First-principles data

yavapaiite-type BaGe(PO4)2; hybrid DFT (HSE06); heat of formation: -2.5 eV atom⁻¹
PbCd2O4 (Pbam); DFT (r2SCAN); heat of formation: -1.2 eV atom⁻¹
CsCoO2 (I-42d); DFT (r2SCAN); heat of formation: -1.4 eV atom⁻¹
BeBrF (Pnma); r2SCAN+rVV10; heat of formation: -2.3 eV atom⁻¹
LiLaAs2 (P4/nmm); DFT (PBE); heat of formation: -1.0 eV atom⁻¹
In2TeS (Cm); r2SCAN+rVV10; heat of formation: -0.5 eV atom⁻¹
Sm2Rh15 (R-3m); DFT (PBE); heat of formation: -0.2 eV atom⁻¹
Li5Ta3S10 (Cm), no spin; DFT (r2SCAN); heat of formation: -1.2 eV atom⁻¹
AgAl2Cl7 (Cc); r2SCAN+rVV10; heat of formation: -1.6 eV atom⁻¹
Ba2B3O4F5 (P21); DFT (r2SCAN); heat of formation: -3.4 eV atom⁻¹
Cu2HfZrSe4 (P3m1); DFT (r2SCAN); heat of formation: -0.9 eV atom⁻¹
PdF2 (R-3m); DFT (r2SCAN); heat of formation: -1.2 eV atom⁻¹ [measured: PdF2 (phase not stated): formation enthalpy -112 kcal/mol (298 K)]
RhNbO4 (P-1); DFT (r2SCAN); heat of formation: -2.0 eV atom⁻¹
RaIrF6 (R-3); DFT (r2SCAN); heat of formation: -2.7 eV atom⁻¹
WSe2 (P63/mmc); r2SCAN+D4; heat of formation: -0.6 eV atom⁻¹
NaInSe2 (R-3m); DFT (PBE); heat of formation: -0.8 eV atom⁻¹